Computed values

At the r²SCAN+D3(BJ) level, CdI2-type SnSe2 (at 4 GPa) (remark: without LO-TO splitting) shows a top zone-centre optical mode of 257 cm⁻¹.
At the DFT-PBEsol level, rhombohedral ordered Zn0.25Hg0.75Te (space group R3m) (remark: without LO-TO splitting) shows a top zone-centre optical mode of 177 cm⁻¹.